Simulation summary

monoclinic ZrO2 [P21/c], vacancy of Zr, charge -3, spin 1/2, about C1 symmetry, nucleus: Zr with 7 O at 1.96 to 2.32 Å, 4.68 Å from the atom with the most spin
functional: HSE06
remark: this charge is never the stable one; the isotropic part lacks core polarization
axial ⁹¹Zr hyperfine coupling b (A∥ = a + 2b): -0.32 MHz